DFT results

Nb3FeBi6O18 [P1] by HSE06 → high-frequency relative permittivity 5.54, refractive index 2.35, double refraction 0.075, sub-bandgap reflectance 0.163, electronic part of the polarisability (α_el) 55.1 Å³ per formula unit
CuGd3GeS7 [P63] by HSE06 → high-frequency relative permittivity 6.70, refractive index 2.59, double refraction 0.037, sub-bandgap reflectance 0.196, electronic part of the polarisability (α_el) 39.1 Å³ per formula unit
WMoSe3S [P-6m2] by HSE06 → high-frequency relative permittivity 11.7, refractive index 3.42, double refraction 1.364, sub-bandgap reflectance 0.300, electronic part of the polarisability (α_el) 22.3 Å³ per formula unit
HfBa2SeS3 [Immm] by r2SCAN and r2SCAN+rVV10 → high-frequency relative permittivity 6.38, ionic permittivity 36.3, refractive index 2.53, double refraction 0.170, sub-bandgap reflectance 0.187, electronic part of the polarisability (α_el) 30.5 Å³ per formula unit
Mg(BH4)2 [P42nm] by r2SCAN (remark: has imaginary modes) → high-frequency relative permittivity 2.62, refractive index 1.62, double refraction 0.014, sub-bandgap reflectance 0.056, electronic part of the polarisability (α_el) 7.87 Å³ per formula unit, highest infrared-active longitudinal optical mode frequency 2540 1/cm
La3O3S [R-3] by HSE06 → high-frequency relative permittivity 6.26, refractive index 2.50, double refraction 0.116, sub-bandgap reflectance 0.184, electronic part of the polarisability (α_el) 22.5 Å³ per formula unit
IrSi3P2 [P1] by r2SCAN → high-frequency relative permittivity 15.3, ionic permittivity 2.76, refractive index 3.91, double refraction 0.265, sub-bandgap reflectance 0.351, electronic part of the polarisability (α_el) 19.8 Å³ per formula unit
Ca2BaS3 [P-3m1] by HSE06 → high-frequency relative permittivity 4.49, refractive index 2.12, double refraction 0.016, sub-bandgap reflectance 0.129, electronic part of the polarisability (α_el) 19.9 Å³ per formula unit
SnMgY2O6 [R3] by r2SCAN → high-frequency relative permittivity 3.80, ionic permittivity 9.26, refractive index 1.95, double refraction 0.049, sub-bandgap reflectance 0.104, electronic part of the polarisability (α_el) 14.4 Å³ per formula unit
stibivanite (VSb2O5) [C2/c] by r2SCAN+U and HSE06 → high-frequency relative permittivity 4.30, ionic permittivity 5.96, refractive index 2.07, double refraction 0.111, sub-bandgap reflectance 0.122, electronic part of the polarisability (α_el) 15.2 Å³ per formula unit
BaP3 [C2/m] by HSE06 → high-frequency relative permittivity 8.25, refractive index 2.87, double refraction 0.282, sub-bandgap reflectance 0.234, electronic part of the polarisability (α_el) 16.6 Å³ per formula unit
MnKP [P4/nmm] by r2SCAN and HSE06 → high-frequency relative permittivity 6.35, ionic permittivity 3.27, refractive index 2.52, double refraction 0.426, sub-bandgap reflectance 0.186, electronic part of the polarisability (α_el) 10.4 Å³ per formula unit
Er3LaS6 [P21/m] by HSE06 → high-frequency relative permittivity 5.97, refractive index 2.44, double refraction 0.036, sub-bandgap reflectance 0.176, electronic part of the polarisability (α_el) 35.0 Å³ per formula unit
zircon (ZrSiO4) by r2SCAN → high-frequency relative permittivity 3.87, ionic permittivity 8.49, refractive index 1.97, double refraction 0.052, sub-bandgap reflectance 0.106, electronic part of the polarisability (α_el) 7.67 Å³ per formula unit [measured: electronic permittivity 3.84 (zircon, at optical frequencies, approximate), refractive index 1.95 (zircon, at 589 nm), size of the birefringence 0.06 (zircon, single crystal, at 589 nm)]
sodium metagermanate (Na2GeO3) [Cmc21] by HSE06 → high-frequency relative permittivity 2.48, refractive index 1.57, double refraction 0.019, sub-bandgap reflectance 0.050, electronic part of the polarisability (α_el) 6.50 Å³ per formula unit [measured: refractive index 1.59 (orthorhombic, at 589 nm, single value)]
V2SnCaO8 [C2/m] by r2SCAN → high-frequency relative permittivity 3.55, ionic permittivity 5.07, refractive index 1.88, double refraction 0.083, sub-bandgap reflectance 0.094, electronic part of the polarisability (α_el) 18.6 Å³ per formula unit